First-principles data

formula  case  theory  remark  Si 2p XPS chemical shift from the mean binding energy inside the defect-free silicon [eV]
SiO$_2$/Si(001) (model 3)  Si atom (bonded to 1 H at 1.48 Å and 3 Si at 2.34 to 2.35 Å; bonded to the added H; 5.0 Å into the Si from the interface) at a Si vacancy with added 4 H (charge 0; 3.4 Å into the Si from the interface) in a stack  r2SCAN ΔSCF on HSE06 geometries  atoms' shifts narrowly missed their lab check; one small model of the interface; the frozen core made Si's shifts 12% too large in test molecules  -0.04